Simulation summary

1. the aqueous cleavage of the Y-O bond of Y(OH)2(H2O)-OSi(OH)3 (a cluster model of a silicate of Y) by H2O2 (keeping its O-O bond), 3 further explicit waters, etchant at 1 mol/L, an alternative to the lowest path found, a path on which the metal first binds the new group: LC-ωPBE-D3(BJ)/SMD//B3LYP-D4 (remark: this method missed its lab check; the metal has fewer neighbors than in many solids, so may react far more easily than its film; the metal may hold too few waters; ωB97M-V's barriers on metals are below measured ones; forms with a further bridge, which can be much lower, were left out) Gibbs energy barrier at 25 °C (largest rise from the reactants or any minimum reached first) 51.4 kJ/mol
2. Ge–H bond-breaking reaction between the HF2⁻ anion and the Ge model cluster Ge(GeH3)2F-H with water as solvent, with 3 extra explicit water molecules and 1 M etchant, via an associative route: ωB97M-V/C-PCM//B3LYP-D4 (remark: this method missed its lab check) Gibbs energy of the reactant complex relative to the separated reactants (25 °C) 23.0 kJ/mol, Gibbs energy of the intermediate relative to the separated reactants (adduct, 25 °C) 18.4 kJ/mol, Gibbs energy of the second transition state relative to the separated reactants (Ge-H breaks and H transfer, 25 °C) 122.4 kJ/mol, Gibbs energy of the product complex relative to the separated reactants (25 °C) -7.9 kJ/mol
3. 4H-SiC, substitutional Ni on the Si site (Ni_Si), 4H polytype, charge -2, spin 1, on the hexagonal site of Si, about C3v symmetry, nucleus: Ni with 4 C at 2.01 to 2.03 Å, part of the defect and with the most spin: r²SCAN on HSE06 geometries (remark: transition-metal guests' couplings missed their lab check; much of the isotropic part may be the PAW potential's error; the orbital term is left out, and may be large) isotropic ⁶¹Ni hyperfine coupling a 27.2 MHz
4. hydroxylated (111) surface of MgO with a bridging OH coverage of 13.1 nm⁻², F atom (in C2F3O2; bonded to C; accepting an H bond from O; one of 3 alike) of the adsorbed product of the step OH* + CF3COOH → O2CCF3* + H2O, 1.09 nm⁻² coverage: PBEsol ΔSCF on r²SCAN+rVV10 geometries (remark: not checked against measurements; the product may have lower forms) core-level F 1s binding-energy shift (relative to F bonded to C in gaseous CF3COOH) -2.79 eV
5. reaction 15/4 Cu(s) + SiH4(g) → 1/4 Cu15Si4(s) + 2 H2(g): optB88-vdW//rev-vdW-DF2 (remark: not checked against measurements) electronic reaction energy -0.25 eV, reaction free energy with each gas at 1 bar (200 °C) -0.84 eV, reaction free energy with each gas at 1 bar (300 °C) -0.95 eV, reaction free energy with each gas at 1 bar (400 °C) -1.07 eV
6. antipolar orthorhombic (Pbca) HfO2 with Ge on 25% of the cation sites, stress-free, one quasi-random Hf24Ge8O64 cell: r²SCAN+rVV10 volume per cation site 32.08 Å³
7. pristine Cu(111), reaction HfCl4 → HfCl3* + Cl* at a full inhibitor layer of hexanethiol (bound by HexSH → C6H13S* + ½ H2; 6.1 per nm²), lateral cell area: 1.48 nm²: optB88-vdW//r²SCAN+rVV10 (remark: not checked against measurements; a product has no bond to the surface, and might desorb; includes a rearrangement of the surface; the inhibitors move aside, over an unknown barrier) reaction energy (from the separated reactants to the adsorbed products) 0.49 eV
8. wurtzite InN, substitutional Sn on the In site (Sn_In), chemical potentials referenced to the elemental phases: HSE06 (remark: an unsure finite-size correction; not checked against measurements) formation energy with Fermi level in mid gap -1.16 eV, most stable charge with Fermi level in mid gap 1 e, formation energy with Fermi level at valence band top (charge +1) -1.50 eV
9. t-ZrO2 (110) slab in vacuum (P42/nmc, 6 cation layers), H2O adsorbed on both surfaces at 1 per 26 Å² each, indexed to lattice parameters 3.6, 3.6 and 5.2 Å: r²SCAN+rVV10 (remark: not checked against measurements; it may have no barrier to the lower form; sensitive to the arrangement of H; only metastable) magnitude of the difference between its faces' vacuum levels 0.09 eV, change in ionisation energy from the bare film (from the bulk band edge, mean of both faces) -0.94 eV
10. a-In-Ga-O (cation ratio In:Ga = 1:1), Ga atom (bonded to 5 O; 3.12 Å from the defect) at interstitial H (charge -1; as a hydroxyl; nearest metals Ga at 2.5 Å, Ga at 2.5 Å, Ga at 2.5 Å, In at 2.5 Å and Ga at 3.1 Å): r2SCAN (remark: such values missed their lab check; a learned potential made the glass; metals trap two of the electrons, and in HSE06 such forms are almost never as stable as charge +1; includes a lasting rearrangement of the glass) quadrupole coupling C_Q of ⁷¹Ga -13.5 MHz, field-gradient asymmetry η 0.49
11. wurtzite Al0.67Sc0.33N with Ca on 2.08% of the cation sites and O on 2.08% of the anion sites, zero stress, one Al31Sc16CaN47O special quasirandom structure (SQS), single-domain: r²SCAN+rVV10 clamped-ion piezoelectric constant e33 -0.48 C/m², internal-strain part of the piezoelectric constant e33 3.18 C/m², clamped-ion elastic constant C33 356 GPa
12. amorphous InGaZnO4 (cooled at 270 K/ps), Zn atom (bonded to 4 O at 1.93 to 2.00 Å), defect-free, quenched sample 4: r²SCAN with semicore states (remark: such values missed their lab check; a learned potential made the glass) quadrupole coupling C_Q of ⁶⁷Zn 34.1 MHz
13. VSi2 [P6_222, hexagonal], Si self-interstitial (Si_i): r2SCAN (remark: another form has nearly the same energy) relaxation volume (243-site supercell) 21.2 Å³, distance from the defect atom to the nearest Si atom 2.17 Å
14. fcc Ir(111)/S/fcc Ir(111) junction with 3.5 S atoms per nm², bottom to top, close-packed rows parallel, leads twinned: r2SCAN (remark: this method missed its lab check; an idealized interface; the parted faces rebuild) work of separation (at the weakest cut) 3.39 J/m²
15. aqueous reaction with reactants HCl and GaCl2(SbH2)(H2O) and products GaCl3(H2O) and SbH3, solutes in molecular (undissociated) form, 1 M in pure water, implicit solvation only: LC-ωPBE-D3(BJ)/SMD//B3LYP-D4 (remark: checked against only a few measurements) Gibbs energy of reaction at 25 °C -50.4 kJ/mol
16. 3R-Ta2CS2, after r2SCAN structural relaxation: r²SCAN + Boltzmann transport with a constant mean free path (remark: not checked against measurements; without dispersion, so weakly bound layers or chains may lie too far apart) transverse orbital magnetoresistance Δρ/ρ (averaged over three axes, with field times mean free path at 100 T nm) 1.6 %, transverse orbital magnetoresistance Δρ/ρ (averaged over three axes, with field times mean free path at 1000 T nm) 56 %, longitudinal orbital magnetoresistance Δρ/ρ (averaged over three axes, with field times mean free path at 100 T nm) 0.87 %, longitudinal orbital magnetoresistance Δρ/ρ (averaged over three axes, with field times mean free path at 1000 T nm) 24 %